crystal	space group	case	method	remark	specific surface energy [J/m2]
MgNiMnF6 (magnesium nickel manganese fluoride)	#113	(102) facet	r²SCAN+U	-	0.8
intermetallic CaMg2Bi2(10-11) surface	#164	-	r2SCAN	-	0.4
NaAl4W3Re4O27(100) surface	#26	-	r2SCAN	-	1.0
2H-molybdenum diselenide(0001) surface	-	-	r²SCAN+rVV10	-	0.2
LiCuSb (lithium copper antimonide)	#129	(001) facet	r2SCAN	-	0.3
Na3BeF5 (sodium beryllium fluoride)	#140	(101) facet, alt. termination	r2SCAN	may be polar	0.7
intermetallic RuBe3(101) surface	#59	-	r2SCAN	-	2.5
marcasite iron ditelluride(210) surface	-	spin-unpolarized	r2SCAN	-	1.0
LiLaPt2O4 (lithium lanthanum platinum oxide)	#131	(100) facet	r2SCAN	-	0.9
Pb2Te7O16	C2	(001) surface	r2SCAN	-	0.2
CaPo	P63/mmc	(11-28) surface	r²SCAN+rVV10	-	0.6
AlGe2AsO8(010) surface	#71	-	r2SCAN	-	1.1
Ti2C	R-3m	(0001) surface	r2SCAN	-	2.0
Co5Ge2B	I4/mcm	(110) surface	r2SCAN	-	1.6
intermetallic BaHgSn(10-13) surface	#194	-	r2SCAN	perhaps lowered by a distortion	0.6
Re2OsIr	Pmm2	(100) surface	r2SCAN	-	3.1
Ti2ReSi	Ama2	(122) surface	PBEsol	-	2.4
Ta2W3Ge2Si8(001) surface	#5	-	r²SCAN+rVV10	-	2.1
Be3TeSe2(10-10) surface	#144	-	r²SCAN+rVV10	-	0.6
Hf2Ta6MoSn3	Cccm	(031) surface	r2SCAN	-	1.9
K3TeSe2Cl(111) surface	#38	-	r²SCAN+rVV10	-	0.3
IrBO3(11-22) surface	#176	-	r2SCAN	-	1.5
Ba2WO5 (barium tungsten oxide)	#99	(100) facet	r2SCAN	may be polar	1.6
BiNi2O4 (bismuth nickel oxide)	#227	(111) facet	r2SCAN	-	0.8